monoclinic RuP₄, (0 1 0)-oriented surface, 4.7 Å film by EV93 → valence band maximum below the vacuum level 4.97 eV
cubic K₂RbP (Fm-3m), (1 1 0)-oriented surface, 14.0 Å film by r²SCAN+SOC → valence band maximum below the vacuum level 2.49 eV
trigonal Sr₂CN₂F₂ (P-3m1), (11-20)-oriented surface, 8.0 Å film by DFT-PBEsol → valence band maximum below the vacuum level 4.17 eV
BaOsF6 (R-3m), (11-20) surface, 3.8 Å film by DFT (r2SCAN) → valence band maximum below the vacuum level 5.29 eV
orthorhombic Al₂BP₃ (Imm2), (1 0 0)-oriented surface, 3.6 Å film by r²SCAN+D3(BJ) → valence band maximum below the vacuum level 6.04 eV
monoclinic MoWS₂Se₂ (P2/m), 2D form, 1 layer by HSE06+D3 (remark: doubtful) → valence band maximum below the vacuum level 6.30 eV
trigonal K₃Cl₂I (P-3m1), (11-20)-oriented surface, 6.9 Å film by DFT (r2SCAN) → valence band maximum below the vacuum level 5.40 eV
trigonal FeNaO₆I (P312), (11-20)-oriented surface, 5.0 Å film by PBEsol+U → valence band maximum below the vacuum level 6.68 eV
orthorhombic TiS₃ (Cmcm), 2D form, 3 layers by HISS → valence band maximum below the vacuum level 6.04 eV
orthorhombic Zn₄HgS₃Se₂ (Imm2), (1 0 0)-oriented surface, 7.9 Å film by HISS → valence band maximum below the vacuum level 6.63 eV
monoclinic IrAsTe (P2₁/c), (0 0 1)-oriented surface, 9.3 Å film by hybrid DFT (HSE06) → valence band maximum below the vacuum level 5.08 eV
NaHClBr (Cm), (010) surface, 4.4 Å film by PBEsol+D3(BJ) → valence band maximum below the vacuum level 7.04 eV
triclinic AuSbS₂ (P-1), (1 0 0)-oriented surface, 10.7 Å film by DFT (r2SCAN) → valence band maximum below the vacuum level 5.89 eV
trigonal BiCoRbCl₆ (P312), (11-20)-oriented surface, 13.4 Å film by DFT (r2SCAN) → valence band maximum below the vacuum level 6.05 eV
HfWO4 (P4/nmm), (100) surface, 3.5 Å film by DFT (r2SCAN) → valence band maximum below the vacuum level 3.87 eV
SnTe2 (P-3m1), (0001) surface, 5.7 Å film by DFT-PBEsol → valence band maximum below the vacuum level 5.41 eV
orthorhombic ordered In₀.₅Ga₀.₅Sb (Pmc2₁), (1 1 0)-oriented surface, 15.4 Å film by DFT-PBEsol → valence band maximum below the vacuum level 4.48 eV
monoclinic PbLi₂O₃ (C2/c), (0 1 0)-oriented surface, 13.9 Å film by DFT-PBEsol → valence band maximum below the vacuum level 5.40 eV
trigonal Zn₂CdSTe₂ (P3m1), (11-20)-oriented surface, 6.4 Å film by PBEsol+D3(BJ) → valence band maximum below the vacuum level 5.51 eV
Ba2CaUO6 (P21/c), (010) surface, 6.1 Å film by hybrid DFT (HSE06) → valence band maximum below the vacuum level 5.34 eV
monoclinic ZnMg₂N₂ (C2/m), (1 0 0)-oriented surface, 13.9 Å film by r²SCAN+D3(BJ)-ATM → valence band maximum below the vacuum level 4.31 eV
orthorhombic NbGaO₄ (Pnc2), (1 1 0)-oriented surface, 8.5 Å film by TASK → valence band maximum below the vacuum level 8.54 eV
tetragonal Al₂Ca₃O₆ (I4/mmm), (1 0 1)-oriented surface, 7.2 Å film by WC → valence band maximum below the vacuum level 5.01 eV
monoclinic ordered Mg₀.₅Cd₀.₅Te (Cm), (0 1 0)-oriented surface, 9.2 Å film by DFT-PBEsol → valence band maximum below the vacuum level 5.61 eV